Relaxed structures from a DFT study of interstitial O near the interface of amorphous Al2O3 on amorphous In3GaZn2O8

They can include metastable forms and reference structures, such as a clean host or a free molecule. Learned potentials proposed many of the starting structures, and made any amorphous part.

A periodic cell (Al52Ga10In30O159Zn20, charge +1, net moment 1 μB), relaxed in r2SCAN:
271
Lattice="11 0 0 0 11 0 0 0 26.1985" pbc="T T T"
O 0.332 10.054 0.223
O 7.538 9.446 0.253
In 8.245 3.502 0.367
In 2.542 3.701 0.622
O 5.532 7.143 0.656
Zn 6.931 0.217 0.776
Zn 3.595 0.281 0.765
O 9.214 5.151 1.047
O 5.963 3.174 1.129
Ga 5.711 5.238 1.055
In 3.465 7.423 1.147
In 9.399 9.112 1.079
O 1.317 7.722 1.195
O 3.823 5.191 1.425
In 0.058 6.042 1.369
Zn 0.043 2.309 1.607
O 9.169 2.227 1.7
O 3.261 9.633 1.775
O 3.273 1.976 1.895
Zn 1.318 9.707 1.989
O 1.045 3.872 2.24
O 5.855 0.074 2.401
O 9.444 7.475 2.4
O 0.858 0.729 2.623
O 8.852 10.508 2.577
In 5.33 2.072 2.737
Zn 8.429 5.738 2.716
O 6.516 5.606 2.754
O 3.948 7.188 3.248
Zn 4.014 5.083 3.427
Ga 2.351 1.534 3.483
Zn 8.851 2.724 3.505
Ga 10.301 0.038 3.574
O 0.549 6.436 3.639
In 4.215 9.447 3.624
O 0.214 9.38 3.672
O 7.152 1.956 3.935
O 4.67 3.444 4.116
O 9.43 4.496 4.066
Ga 10.177 7.679 4.11
In 7.229 10.688 4.103
In 0.633 4.344 4.224
O 3.562 0.376 4.309
O 6.085 8.942 4.276
Zn 2.296 7.061 4.36
In 6.248 6.88 4.515
O 10.037 1.513 4.607
O 1.745 2.549 4.908
O 2.567 5.206 4.879
O 8.456 7.106 4.979
O 2.874 8.709 5.244
Zn 1.103 9.431 5.443
O 8.849 10.164 5.5
In 6.22 2.916 5.565
O 6.683 5.024 5.648
O 10.8 7.993 5.914
O 6.387 0.533 6.007
In 8.757 5.058 6.016
Zn 4.326 0.582 6.07
O 10.9 4.327 6.321
O 5.059 6.949 6.287
In 9.005 1.09 6.381
In 2.942 3.934 6.419
Zn 1.125 1.533 6.476
O 4.469 2.465 6.621
O 8.046 3.015 6.707
In 8.822 8.415 6.779
O 0.943 10.67 6.868
In 3.869 8.332 7.151
O 0.822 4.856 7.306
Zn 5.749 5.497 7.33
O 10.526 2.235 7.364
Zn 0.309 6.74 7.355
O 9.327 6.385 7.604
O 4.286 10.369 7.625
O 2.124 2.546 7.83
O 1.796 7.904 7.925
O 7.16 8.75 7.962
In 6.449 10.776 8.011
O 4.079 4.716 8.146
O 8.414 0.6 8.333
Ga 0.907 9.576 8.313
In 4.043 2.515 8.741
In 7.786 2.81 8.829
O 10.158 9.143 8.81
O 5.99 1.719 8.918
O 6.796 4.855 8.88
In 0.432 3.162 9.088
Zn 8.61 5.608 9.257
O 4.39 8.077 9.254
O 9.443 3.87 9.696
Zn 2.292 7.58 9.864
In 6.572 8.173 9.908
O 1.836 9.711 9.899
In 3.996 10.122 9.923
O 10.943 1.283 10.029
O 3.382 1.092 10.117
In 4.796 5.223 10.093
In 9.287 0.089 10.156
O 6.137 10.225 10.172
O 1.907 3.784 10.394
O 8.503 7.207 10.398
Ga 10.15 8.068 10.374
O 0.525 6.906 10.576
Zn 1.553 0.526 10.651
O 4.688 3.271 10.743
O 7.996 1.677 10.85
Zn 5.988 1.622 10.933
O 3.205 6.367 11.078
O 6.017 6.517 11.154
O 9.858 9.548 11.522
Ga 3.054 2.782 11.598
In 9.178 3.001 11.89
In 1.447 5.335 11.851
O 3.761 9.552 12.037
Zn 7.862 6.434 12.156
O 2.067 1.361 12.312
In 4.511 7.494 12.337
O 10.851 4 12.391
O 7.916 4.569 12.58
O 5.324 1.248 12.693
O 6.271 8.587 12.683
Zn 5.526 10.362 12.841
O 2.933 4.127 12.854
O 10.004 1.396 13.248
Ga 9.924 9.003 13.309
O 8.714 7.595 13.488
Ga 0.814 1.459 13.607
O 0.625 8.403 13.716
In 2.458 9.485 13.655
O 0.889 5.694 13.982
O 3.393 7.541 14.018
Al 10.946 4.248 14.123
Ga 5.892 2.081 14.206
O 5.68 3.923 14.25
Al 7.521 4.252 14.278
O 7.712 2.44 14.422
Zn 3.845 4.515 14.399
In 7.139 8.515 14.598
O 1.315 10.977 14.575
O 0.914 2.91 14.723
O 6.35 10.465 14.683
O 9.408 9.947 14.83
Al 0.743 7.111 14.935
O 9.422 4.535 14.969
In 9.128 1.092 15.199
O 7.27 5.744 15.342
O 3.054 9.407 15.723
O 10.2 7.276 15.848
O 5.243 1.594 15.922
O 4.041 5.792 15.922
Al 8.969 5.985 15.939
Al 3.628 7.656 15.868
O 5.61 7.707 15.947
O 1.905 6.898 16.212
Al 6.133 0.081 16.298
O 2.998 3.548 16.274
Al 9.761 8.978 16.322
Al 1.813 10.549 16.277
Al 5.764 5.88 16.396
Al 1.211 2.666 16.482
O 8.073 8.489 16.631
O 10.371 2.084 16.666
Al 2.36 5.213 16.703
O 7.818 0.419 16.787
O 2.042 1.172 16.88
O 0.28 9.742 16.942
Al 4.532 2.893 16.95
O 0.632 4.329 17.04
O 5.733 4.201 17.213
Al 9.767 3.586 17.414
O 5.481 9.869 17.403
O 8.878 5.168 17.507
Al 6.527 8.3 17.497
O 8.029 2.899 17.836
O 3.833 7.775 17.869
O 6.612 6.433 17.968
Al 7.256 4.475 18.113
O 2.576 10.287 18.218
Al 7.904 1.242 18.347
O 4.196 2.06 18.447
Al 4.071 9.429 18.355
O 2.531 5.324 18.456
Al 2.532 1.165 18.712
Al 0.819 9.642 18.682
O 1.412 2.594 18.829
Al 2.692 6.984 18.959
Al 1.092 4.393 19.096
O 6.455 0.631 19.169
O 10.18 3.512 19.199
O 1.312 8.025 19.173
O 6.805 8.578 19.253
O 10.13 9.112 19.273
O 9.312 0.903 19.372
O 0.018 5.776 19.458
O 0.766 0.223 19.577
Al 10.87 1.871 19.558
Al 7.193 6.845 19.697
O 7.482 4.776 19.869
Al 10.645 7.463 19.921
Al 5.06 1.585 19.959
Al 9.414 5.064 19.977
O 8.903 6.838 20.052
O 4.508 9.397 20.149
Al 6.358 10.032 20.294
Al 9.457 10.371 20.268
O 3.34 0.921 20.396
O 3.404 6.812 20.56
O 1.815 4.335 20.909
O 5.908 6.433 20.877
O 5.891 2.879 20.956
O 7.95 10.232 21.081
O 0.409 1.917 21.297
Al 6.112 4.678 21.316
Al 4.795 7.802 21.31
O 5.552 0.409 21.392
Al 0.924 0.203 21.479
Al 3.773 10.529 21.477
O 0.13 7.45 21.637
O 2.065 9.848 21.562
O 9.812 4.648 21.651
Al 2.917 5.523 21.652
O 10.386 10.406 21.749
O 6.13 8.822 21.987
Al 1.354 3.11 22.093
O 4.338 4.601 22.21
Al 6.473 1.728 22.282
Al 1.682 8.167 22.403
Al 0.088 5.769 22.544
O 3.593 8.265 22.611
O 8.141 2.278 22.69
Al 7.536 9.573 22.661
O 7.158 4.856 22.829
O 1.861 6.314 22.823
O 2.745 2.411 23
Al 8.787 4.07 22.978
O 0.626 4.052 23.344
O 3.964 10.917 23.293
O 0.99 0.425 23.444
Al 10.416 9.976 23.437
Al 4.114 3.413 23.507
O 8.948 8.88 23.484
O 7.025 0.07 23.598
O 5.563 2.401 23.681
O 9.806 5.887 23.798
Al 2.632 0.859 23.883
O 0.722 8.809 23.883
O 4.964 6.413 24.123
Al 8.468 1.42 24.241
Al 6.518 5.748 24.241
Al 4.095 7.879 24.238
Al 5.387 10.771 24.347
Al 9.209 7.367 24.443
O 9.799 0.29 24.576
O 9.314 3.353 24.604
O 5.338 9.075 24.84
O 7.514 7.096 24.868
Al 0.039 3.834 24.963
Al 0.508 0.583 25.344
O 3.974 3.373 25.292
O 2.78 8.02 25.386
O 2.328 0.581 25.558
Al 5.652 2.568 25.579
O 6.564 4.59 25.578
Al 0.997 8.401 25.644
O 7.427 1.761 25.652
O 5.156 0.742 25.823
O 10.24 7.742 25.828
Al 6.499 8.185 25.848
O 0.448 2.308 25.853
O 0.981 4.938 25.976

A periodic cell (Al52Ga10In30O159Zn20, charge +1, net moment 1 μB), relaxed in r2SCAN:
271
Lattice="11 0 0 0 11 0 0 0 26.1985" pbc="T T T"
O 7.588 9.451 0.219
O 0.354 10.054 0.219
In 8.272 3.51 0.399
In 2.584 3.742 0.625
O 5.587 7.169 0.637
Zn 6.971 0.209 0.73
Zn 3.6 0.319 0.748
Ga 5.769 5.279 1.012
O 6.02 3.185 1.107
O 9.225 5.152 1.132
In 3.508 7.459 1.129
In 9.434 9.102 1.071
O 1.344 7.718 1.178
O 3.891 5.221 1.394
In 0.096 6.03 1.396
Zn 0.087 2.4 1.619
O 9.215 2.253 1.742
O 3.279 9.675 1.744
O 3.307 2.012 1.875
Zn 1.35 9.714 1.978
O 1.073 3.971 2.253
O 5.898 0.034 2.365
O 9.463 7.491 2.421
O 0.893 0.802 2.598
O 8.891 10.516 2.552
In 5.42 2.026 2.68
O 6.51 5.587 2.766
Zn 8.449 5.757 2.804
O 4.029 7.292 3.193
Zn 4.214 5.016 3.352
Ga 10.353 0.094 3.504
Ga 2.395 1.595 3.482
Zn 8.91 2.724 3.559
O 0.608 6.509 3.648
In 4.229 9.464 3.605
O 0.252 9.433 3.654
O 7.215 1.913 3.96
O 4.7 3.309 4.065
Ga 10.21 7.722 4.114
In 7.256 10.653 4.064
O 9.524 4.474 4.17
O 3.529 0.365 4.307
In 0.729 4.457 4.282
Zn 2.41 7.05 4.315
O 6.088 8.956 4.302
In 6.249 6.896 4.536
O 10.054 1.457 4.665
O 2.851 5.213 4.706
O 1.725 2.586 4.905
O 8.458 7.052 4.968
O 2.876 8.71 5.248
Zn 1.127 9.484 5.432
O 8.762 10.108 5.526
In 6.137 2.852 5.566
O 6.647 4.98 5.63
O 10.769 8.084 5.907
O 6.341 0.536 6.012
Zn 4.275 0.563 6.074
In 8.716 4.968 6.05
In 8.85 1.046 6.328
O 5.094 6.96 6.318
In 2.868 4.047 6.423
O 0.907 4.992 6.367
Zn 1.14 1.559 6.471
O 4.328 2.463 6.615
O 7.912 2.944 6.735
In 8.81 8.363 6.79
O 0.921 10.71 6.891
Zn 0.379 6.641 7.116
In 3.841 8.305 7.149
O 10.418 2.305 7.315
O 10.354 3.712 7.253
Zn 5.741 5.465 7.324
O 9.389 6.3 7.575
O 4.257 10.342 7.621
O 1.968 2.665 7.869
O 1.757 7.861 7.898
O 7.16 8.73 7.978
In 6.415 10.75 8.008
O 4.058 4.722 8.152
O 8.388 0.604 8.332
Ga 0.866 9.532 8.287
In 3.947 2.512 8.725
O 10.12 9.125 8.81
O 5.91 1.691 8.908
In 7.707 2.776 8.866
O 6.795 4.837 8.878
Zn 8.635 5.558 9.245
In 0.367 3.086 9.268
O 4.367 8.048 9.251
O 9.376 3.795 9.795
Zn 2.249 7.534 9.841
In 6.549 8.141 9.903
O 1.804 9.657 9.878
In 3.962 10.092 9.901
O 3.32 1.059 10.078
O 10.908 1.207 10.089
In 4.771 5.204 10.099
In 9.229 0.043 10.16
O 6.106 10.2 10.166
O 1.895 3.783 10.438
O 8.488 7.161 10.379
Ga 10.131 8.034 10.362
O 0.499 6.872 10.6
Zn 1.53 0.444 10.685
O 4.647 3.243 10.731
Zn 5.922 1.567 10.917
O 7.936 1.619 10.879
O 3.179 6.349 11.079
O 5.997 6.494 11.158
O 9.827 9.507 11.519
Ga 3.04 2.768 11.628
In 1.424 5.328 11.886
In 9.111 2.947 11.952
O 3.733 9.541 12.026
Zn 7.85 6.408 12.148
O 2.057 1.34 12.315
In 4.488 7.482 12.325
O 10.819 3.955 12.404
O 7.893 4.556 12.608
O 5.272 1.233 12.696
O 6.247 8.577 12.682
Zn 5.497 10.347 12.841
O 2.923 4.118 12.876
O 9.995 1.36 13.264
Ga 9.907 8.973 13.305
O 8.694 7.568 13.489
Ga 0.806 1.441 13.613
O 0.611 8.38 13.713
In 2.442 9.463 13.652
O 0.855 5.672 13.99
O 3.379 7.523 14.014
Al 10.925 4.217 14.135
Ga 5.882 2.051 14.203
O 5.669 3.893 14.274
Al 7.5 4.231 14.3
O 7.708 2.412 14.394
Zn 3.841 4.493 14.417
In 7.128 8.508 14.592
O 1.305 10.956 14.574
O 0.909 2.889 14.73
O 6.345 10.463 14.678
O 9.398 9.923 14.827
Al 0.731 7.095 14.938
O 9.41 4.5 15.006
In 9.126 1.071 15.207
O 7.261 5.723 15.357
O 3.056 9.395 15.715
O 5.245 1.583 15.928
O 4.036 5.784 15.926
Al 8.957 5.976 15.949
O 10.192 7.26 15.851
Al 3.624 7.645 15.864
O 5.606 7.697 15.944
O 1.9 6.889 16.208
Al 6.132 0.07 16.299
O 2.998 3.538 16.278
Al 9.757 8.963 16.321
Al 1.815 10.535 16.273
Al 5.755 5.872 16.408
Al 1.213 2.653 16.493
O 8.069 8.473 16.627
O 10.372 2.069 16.674
Al 2.354 5.204 16.701
O 7.818 0.405 16.787
O 2.049 1.157 16.874
O 0.28 9.729 16.936
Al 4.532 2.883 16.954
O 0.63 4.325 17.028
O 5.727 4.195 17.225
Al 9.768 3.586 17.396
O 5.482 9.857 17.399
O 8.878 5.17 17.523
Al 6.526 8.291 17.495
O 8.028 2.895 17.819
O 3.834 7.766 17.863
O 6.607 6.428 17.971
Al 7.256 4.468 18.116
O 2.58 10.274 18.212
Al 7.906 1.24 18.343
O 4.196 2.049 18.45
Al 4.073 9.418 18.353
O 2.531 5.318 18.451
Al 2.533 1.153 18.708
Al 0.823 9.635 18.674
O 1.416 2.592 18.805
Al 2.695 6.977 18.956
Al 1.093 4.389 19.09
O 6.457 0.628 19.162
O 10.184 3.509 19.185
O 1.316 8.019 19.168
O 6.813 8.576 19.249
O 10.135 9.11 19.268
O 9.317 0.902 19.363
O 0.024 5.774 19.448
Al 10.873 1.87 19.542
O 0.775 0.224 19.559
Al 7.2 6.845 19.695
O 7.489 4.768 19.868
Al 10.65 7.46 19.916
Al 5.064 1.579 19.962
Al 9.419 5.061 19.961
O 8.909 6.835 20.047
O 4.516 9.391 20.143
Al 6.365 10.029 20.29
Al 9.464 10.372 20.261
O 3.337 0.914 20.399
O 3.414 6.809 20.553
O 1.825 4.333 20.9
O 5.918 6.428 20.873
O 5.905 2.869 20.956
O 7.957 10.241 21.073
O 0.424 1.918 21.278
Al 6.127 4.671 21.308
Al 4.809 7.799 21.301
O 5.556 0.403 21.385
Al 0.94 0.204 21.458
O 2.07 9.841 21.549
Al 3.779 10.518 21.474
O 9.83 4.65 21.635
Al 2.93 5.519 21.644
O 0.14 7.448 21.63
O 10.399 10.413 21.736
O 6.148 8.82 21.977
Al 1.365 3.108 22.082
O 4.353 4.599 22.203
Al 6.501 1.714 22.282
Al 1.692 8.166 22.395
Al 0.101 5.767 22.527
O 3.607 8.273 22.598
O 8.166 2.294 22.684
Al 7.551 9.583 22.656
O 7.175 4.862 22.816
O 1.873 6.313 22.813
O 2.757 2.418 22.997
Al 8.81 4.094 22.975
O 0.633 4.049 23.332
O 3.969 10.919 23.287
O 0.998 0.424 23.428
Al 10.444 9.998 23.429
Al 4.133 3.413 23.501
O 8.972 8.901 23.474
O 7.031 0.088 23.575
O 5.585 2.402 23.674
O 9.812 5.886 23.777
Al 2.635 0.862 23.868
O 0.736 8.809 23.875
O 4.985 6.426 24.111
Al 8.519 1.469 24.243
Al 6.542 5.764 24.22
Al 4.12 7.895 24.223
Al 5.399 10.789 24.332
Al 9.238 7.381 24.419
O 9.821 0.307 24.576
O 9.331 3.362 24.608
O 7.541 7.112 24.831
O 5.364 9.092 24.822
Al 0.064 3.833 24.957
O 4.007 3.39 25.285
Al 0.52 0.593 25.358
O 2.807 8.034 25.372
O 2.337 0.601 25.543
Al 5.685 2.577 25.565
O 6.611 4.614 25.564
Al 1.018 8.396 25.636
O 7.465 1.771 25.65
O 5.181 0.757 25.814
O 10.261 7.736 25.816
Al 6.538 8.204 25.815
O 0.45 2.317 25.859
O 0.999 4.942 25.965

A periodic cell (Al52Ga10In30O159Zn20, charge +1, net moment 1 μB), relaxed in r2SCAN:
271
Lattice="11 0 0 0 11 0 0 0 26.1985" pbc="T T T"
O 7.539 9.459 0.223
O 0.324 10.062 0.201
In 8.239 3.514 0.362
In 2.543 3.711 0.64
O 5.537 7.15 0.636
Zn 6.948 0.235 0.75
Zn 3.598 0.303 0.759
O 9.206 5.167 1.031
Ga 5.718 5.253 1.042
O 5.969 3.179 1.133
In 3.457 7.432 1.102
In 9.395 9.102 1.05
O 1.31 7.74 1.158
O 3.838 5.198 1.409
In 0.047 6.066 1.37
Zn 0.031 2.35 1.617
O 9.158 2.216 1.672
O 3.26 9.653 1.743
O 3.286 1.987 1.912
Zn 1.322 9.718 1.956
O 1.062 3.87 2.274
O 5.862 0.076 2.37
O 9.418 7.489 2.397
O 8.857 10.508 2.529
O 0.861 0.756 2.61
In 5.331 2.075 2.746
Zn 8.436 5.715 2.726
O 6.503 5.608 2.761
O 3.903 7.228 3.179
Zn 4.091 5.143 3.406
Ga 10.305 0.051 3.527
Ga 2.348 1.537 3.491
Zn 8.818 2.703 3.479
O 0.547 6.478 3.581
O 0.231 9.404 3.641
In 4.207 9.411 3.592
O 7.125 1.928 3.959
O 9.415 4.459 4.019
In 7.23 10.62 4.023
O 4.677 3.469 4.141
Ga 10.176 7.711 4.103
O 6.082 8.9 4.23
O 3.575 0.359 4.294
In 0.637 4.398 4.251
Zn 2.279 7.075 4.3
O 9.947 1.47 4.585
In 6.365 6.864 4.561
O 2.653 5.24 4.827
O 1.748 2.526 4.947
O 8.52 7.082 4.994
O 2.889 8.686 5.239
Zn 1.131 9.464 5.398
O 8.812 10.058 5.449
In 6.208 2.955 5.568
O 6.811 5.02 5.679
O 10.814 8.068 5.902
Zn 4.387 0.5 6.042
O 6.449 0.472 6.021
In 8.937 4.978 6.039
O 0.166 4.92 6.211
In 8.76 0.993 6.266
In 3.01 3.913 6.306
O 5.12 6.915 6.284
Zn 1.35 1.465 6.575
O 4.443 2.382 6.615
O 7.979 2.947 6.729
In 8.853 8.361 6.813
O 1.115 10.622 6.905
Zn 0.379 6.582 7.089
In 3.869 8.257 7.127
O 10.51 1.936 7.182
Zn 5.836 5.482 7.338
O 10.325 3.205 7.577
O 4.322 10.292 7.594
O 9.357 6.361 7.658
O 2.043 2.761 7.852
O 1.776 7.747 7.895
O 7.192 8.726 7.995
In 6.45 10.737 8.047
O 4.132 4.686 8.104
O 8.417 0.587 8.333
Ga 0.919 9.445 8.275
In 4.016 2.518 8.732
O 10.166 9.127 8.822
O 5.969 1.692 8.923
In 7.776 2.779 8.86
O 6.813 4.825 8.92
O 4.395 8.008 9.231
Zn 8.633 5.579 9.287
In 0.453 3.142 9.392
Zn 2.283 7.487 9.842
O 9.395 3.833 9.865
In 6.582 8.134 9.917
O 1.843 9.61 9.87
In 3.985 10.058 9.879
O 3.347 1.028 10.017
In 9.301 0.05 10.141
O 10.978 1.225 10.06
In 4.807 5.2 10.081
O 6.111 10.187 10.191
O 8.514 7.187 10.428
Ga 10.167 8.034 10.377
O 1.994 3.834 10.473
O 0.53 6.868 10.635
Zn 1.585 0.422 10.661
O 4.687 3.237 10.746
Zn 5.982 1.554 10.922
O 7.993 1.609 10.88
O 3.221 6.335 11.093
O 6.022 6.489 11.167
O 9.883 9.523 11.525
Ga 3.103 2.786 11.67
In 1.464 5.353 11.94
In 9.123 2.956 11.979
O 3.75 9.531 12.024
Zn 7.869 6.418 12.176
O 2.084 1.357 12.288
In 4.519 7.474 12.338
O 10.861 3.944 12.412
O 7.916 4.566 12.632
O 5.285 1.24 12.69
O 6.266 8.579 12.693
Zn 5.503 10.347 12.83
O 2.947 4.121 12.92
O 10.023 1.365 13.269
Ga 9.927 8.986 13.311
O 8.713 7.584 13.509
Ga 0.839 1.447 13.602
O 0.623 8.378 13.733
In 2.459 9.447 13.652
O 0.859 5.673 14.018
O 3.395 7.509 14.019
Al 10.941 4.208 14.149
Ga 5.9 2.041 14.207
O 5.688 3.884 14.284
Al 7.511 4.228 14.316
O 7.728 2.407 14.388
Zn 3.869 4.494 14.454
In 7.142 8.526 14.602
O 1.336 10.958 14.559
O 0.926 2.881 14.74
O 6.346 10.479 14.676
O 9.409 9.931 14.834
O 9.424 4.493 15.023
Al 0.731 7.098 14.962
In 9.146 1.073 15.213
O 7.272 5.721 15.369
O 3.065 9.39 15.717
O 5.252 1.587 15.933
O 4.047 5.788 15.947
O 10.194 7.263 15.873
Al 3.634 7.644 15.872
O 5.616 7.701 15.947
Al 8.966 5.973 15.961
O 1.909 6.891 16.221
Al 6.137 0.074 16.303
O 3.006 3.542 16.29
Al 9.76 8.971 16.332
Al 1.826 10.535 16.268
Al 5.767 5.878 16.42
Al 1.221 2.652 16.507
O 8.07 8.491 16.635
O 10.38 2.069 16.684
Al 2.357 5.204 16.712
O 7.823 0.41 16.788
O 2.057 1.155 16.873
O 0.287 9.735 16.932
Al 4.539 2.884 16.963
O 0.633 4.33 17.026
O 5.732 4.197 17.234
Al 9.772 3.589 17.398
O 5.483 9.861 17.4
O 8.881 5.171 17.536
Al 6.528 8.297 17.501
O 8.033 2.896 17.82
O 3.839 7.768 17.869
O 6.613 6.434 17.977
Al 7.259 4.466 18.125
O 2.58 10.274 18.213
Al 7.904 1.242 18.345
Al 4.074 9.421 18.355
O 4.193 2.048 18.452
O 2.528 5.319 18.461
Al 2.53 1.151 18.711
Al 0.824 9.641 18.674
O 1.415 2.594 18.798
Al 2.691 6.981 18.957
Al 1.089 4.391 19.099
O 6.454 0.632 19.163
O 10.186 3.512 19.187
O 1.311 8.023 19.167
O 6.808 8.579 19.255
O 10.131 9.115 19.262
O 9.314 0.903 19.365
O 0.018 5.778 19.447
Al 10.871 1.87 19.54
O 0.775 0.229 19.558
Al 7.194 6.847 19.702
O 7.485 4.769 19.875
Al 10.644 7.464 19.912
Al 5.056 1.58 19.965
Al 9.415 5.065 19.962
O 8.904 6.839 20.047
O 4.509 9.394 20.144
Al 6.356 10.033 20.293
Al 9.454 10.371 20.261
O 3.33 0.915 20.4
O 3.405 6.81 20.556
O 1.81 4.335 20.906
O 5.907 6.429 20.874
O 5.887 2.875 20.955
O 7.948 10.24 21.076
O 0.413 1.923 21.278
Al 6.11 4.674 21.314
Al 4.797 7.801 21.302
O 5.547 0.406 21.386
Al 0.929 0.21 21.465
O 2.056 9.846 21.547
Al 3.768 10.518 21.478
O 9.821 4.649 21.636
Al 2.916 5.522 21.647
O 0.127 7.452 21.628
O 10.389 10.415 21.735
O 6.134 8.822 21.978
Al 1.346 3.114 22.092
O 4.335 4.601 22.206
Al 6.474 1.724 22.287
Al 1.676 8.173 22.39
Al 0.087 5.772 22.531
O 3.593 8.283 22.591
O 8.141 2.295 22.679
Al 7.532 9.586 22.658
O 7.157 4.864 22.823
O 1.859 6.321 22.813
O 2.739 2.42 22.998
Al 8.792 4.093 22.97
O 0.624 4.06 23.344
O 3.956 10.923 23.289
O 0.989 0.433 23.433
Al 10.416 9.995 23.426
Al 4.109 3.419 23.508
O 8.947 8.896 23.474
O 7.013 0.087 23.58
O 5.557 2.408 23.677
O 9.79 5.888 23.775
Al 2.628 0.868 23.879
O 0.716 8.818 23.864
O 4.96 6.425 24.1
Al 8.487 1.462 24.236
Al 6.511 5.756 24.23
Al 4.097 7.895 24.216
Al 5.382 10.786 24.34
Al 9.203 7.374 24.419
O 9.799 0.311 24.563
O 9.315 3.357 24.595
O 7.51 7.104 24.848
O 5.337 9.087 24.824
Al 0.041 3.841 24.967
Al 0.503 0.598 25.343
O 3.968 3.38 25.293
O 2.775 8.031 25.353
O 2.323 0.6 25.554
O 7.424 1.778 25.635
Al 5.649 2.579 25.577
O 6.555 4.596 25.568
Al 0.991 8.41 25.62
O 5.154 0.756 25.814
O 10.236 7.742 25.802
Al 6.499 8.196 25.83
O 0.44 2.319 25.858
O 0.976 4.941 25.991
